Calculated properties

r2SCAN gives Al2 Cu5 Pt1 (Pbam, No. 55) a ħω_p (intraband, unscreened) of 6.22 eV, a lowest principal unscreened plasma frequency of 5.88 eV, a position of the lowest plasmon resonance of 18.27 eV, a −ε_1/ε_2 at 633 nm of 0.94, a solar energy absorption of an opaque layer of 27 % and a T_vis of a 10 nm film of 39 %.

r2SCAN predicts that Ca3 Ga8 Pt3 (Immm, No. 71) has an interband ε_2 at 0.5 eV of 46, an interband ε_2 at 0.75 eV of 28, an interband ε_2 at 1 eV of 26, an interband ε_2 at 1.25 eV of 25, an interband ε_2 at 1.5 eV of 25 and an interband ε_2 at 2 eV of 24.